Task: estimate the LDA result for U2Ni3Al [P63/mmc].
Answer: net magnetic moment 0.19 μB/atom

Task: estimate the PBEsol result for Cu5Ni4Ti [P4/mmm] (keeping the TiNi4Al5 lattice) (remark: doubtful).
Answer: net magnetic moment 0.01 μB/atom

Task: estimate the LDA result for AgNiI4 [C2] (+3% shear strain between [010] and [100]).
Answer: net magnetic moment 0.00 μB/atom

Q: What does MS-PBEl give for FeRu4In5 [P4/mmm] (at 5 GPa)?
A: The net magnetic moment is 0.27 μB/atom.

Task: estimate the r2SCAN result for CCr4PZn2 [P-3m1] (remark: doubtful: it relaxed to a cell whose proportions differ from the given one's by over 8%).
Answer: net magnetic moment 1.01 μB/atom

Q: What does PBEsol+SOC give for FeRhSn2Sr2 [P-4m2] (remark: not the ground state)?
A: The net magnetic moment is 0.36 μB/atom.

Q: What does r2SCAN give for CoFePd6 [P4/mmm] (external pressure of 5 GPa)?
A: The net magnetic moment is 0.95 μB/atom.

Q: What does r2SCAN+rVV10 give for Mg4MnSe4Te [I-4]?
A: The net magnetic moment is 0.50 μB/atom.